Calculated properties

| Crystal | Symmetry | Case | Method | Remark | Result |
|---|---|---|---|---|---|
| TiSi2C3 | P3m1 | - | DFT (PBEsol) | doubtful | static dielectric constant ε0 16.9 |
| Li2PtO3 | C2/m | - | r2SCAN meta-GGA | - | V/N 9.3 A^3/atom |
| Nb8Ni3Ru | C2/m | -1% biaxial strain in the (001) plane | N12 | - | D(E) averaged from about 0.4 eV below to about 0.4 eV above EF 1.002 states/eV per atom; strain-induced change in total energy 3.308 meV atom⁻¹; average in-plane stress (σxx + σyy)/2 (tensile > 0) -2.494 GPa |
| YAgHfS4 | Imma | - | PET-OMAD-S+D3(BJ) (machine-learned potential) | - | bulk elastic modulus 77 GPa |
| Ru2Al3 | I4/mmm | -4.5% biaxial strain in the (110) plane, other dimensions held | HSE06 hybrid DFT | without LO-TO splitting | highest phonon wavenumber at q = 0 (without LO–TO splitting) 484 cm⁻¹ |
| Na2LiIrBr6 | P-3m1 | - | r2SCAN meta-GGA | without LO-TO splitting | highest phonon wavenumber at q = 0 (without LO–TO splitting) 263 cm⁻¹ |
| PdNiCu4 | P4/mmm | - | SevenNet-l3i5 (machine-learned potential) | - | bulk elastic modulus 159 GPa |
| SrLaAg2Ga2 | P-3m1 | - | WC | - | theoretical bandgap 0.00 eV |
| ordered Sn0.0625Ge0.75Si0.1875 | P3m1 | - | PET-MAD-S 1.6 (machine-learned potential) | - | V/N 23.1 A^3/atom |
| Li3UO4 | I4/mmm | +3% uniaxial strain along [100], other dimensions held | DFT (PBEsol) | without LO-TO splitting | highest phonon wavenumber at q = 0 (without LO–TO splitting) 604 cm⁻¹ |
| Ba2PdH4 | I4/mmm | - | vdW-DF-cx | - | conduction-band effective mass 0.58 m₀ |
| Zr5Hg | P4/mmm | on the lattice of Zr5Zn | HISS | - | lowest zone-centre optic mode frequency (negative when imaginary) 72.03 cm⁻¹ |